DFT results

- TiZr2N3 in P2_1/m, ε_biax = +2% in the (010) plane: PW91 calculated band gap 0.0 eV
- Pd2BaSb2 in P4/mmm, with the lattice vectors of BaPd2As2: GGA-PBEsol calculated band gap 0.0 eV
- Pt3TiSe8 in C2/m, ε_biax = +2.4% in the (100) plane: r2SCAN meta-GGA calculated band gap 0.0 eV
- CuNa2P in Cmcm: GGA-PBEsol calculated band gap 0.6 eV
- In2Ag2SSe3 in C2: PBE+D3(BJ) (remark: doubtful: so small a gap may close between the k-points) calculated band gap 0.1 eV
- TiWO4 in Cmmm, sheared by +3.38% between the [100] and [010] axes: PBE+U calculated band gap 0.0 eV
- In2SeS in R3m: r2SCAN+D3(BJ) calculated band gap 0.9 eV
- GaNaSTe in R3m: revPBE+D3(BJ) calculated band gap 1.0 eV
- ZnSnS2, atomically thin sheet: SCAN calculated band gap 1.9 eV
- AlInZnO4 in Imma: HSE03 calculated band gap 3.6 eV
- rock-salt magnesium sulphide: HSE06@PBE calculated band gap 3.9 eV
- Ni3Co2Fe in C2/m, pressure: 20 GPa: DFT-LDA calculated band gap 0.0 eV